Calculated properties

r2SCAN+D3(BJ) gives NbSiSe in P4/nmm, No. 129 a volume of 18.2 Å³/atom.
HSE12 gives $\mathrm{Pt_{Ti}}$ in TiRuO$_{3}$ in P2$_{1}$/m, No. 11 (1 in 8) a computed gap between filled and empty levels of 1.698 eV, a net spin moment of the cell of 2 μB and a largest spin moment on one atom of 0.675 μB.
PBEsol predicts that substitutional vanadium on the Hf site (next to 3 N) in Hf$_{3}$Zr$_{3}$CN$_{3}$ in Cm, No. 8 (1 in 9) has a substitution energy of 1.18 eV.
r2SCAN+rVV10 gives a (010)-oriented CrMnSb$_{2}$O$_{8}$ surface in Cmmm, No. 65 (9.9 Å film) (remark: not the ground state) an ionization energy of 6.41 eV.
BEEF-vdW gives neutral $\mathrm{V_{Si}}$ in U$_{4}$Re$_{7}$Si$_{6}$ in Im$\bar{3}$m, No. 229 (34-atom cell, from the pure elements) (remark: doubtful: it includes the strain energy of another functional's geometry) a defect formation energy of 3.78 eV.
HSE12 gives the (100) surface of Pd3Au3Cu2 in Immm (3.9 Å film) (remark: doubtful: it includes the strain energy of another functional's geometry) a surface energy of 1.37 J/m2.
HSE06 gives a thin film exposing the (100) face of InBiS$_{2}$ (about 12 Å thick (on the ordered crystal's own axes), with Te for the outermost S) a computed band gap of 0.00 eV.
WC gives a (110)-oriented Cs$_{2}$SrZn$_{2}$Se$_{4}$ surface in C2/m, No. 12 (12.2 Å film) an electron affinity of 2.50 eV.